Calculated properties

r2SCAN+rVV10 gives one Ne atom in amorphous SiO2 (remark: a learned potential made the glass) a barrier to permeation (highest point of the easiest path through the glass, relative to the free gas, median over 5 cells) of 0.24 eV, a barrier to permeation with zero-point energy (highest point of the easiest path through the glass, relative to the free gas, median over 5 cells) of 0.27 eV, a barrier to diffusion (highest point of the easiest path through the glass, relative to the lowest site, median over 5 cells) of 0.40 eV and a barrier to diffusion with zero-point energy (highest point of the easiest path through the glass, relative to the lowest site, median over 5 cells) of 0.42 eV.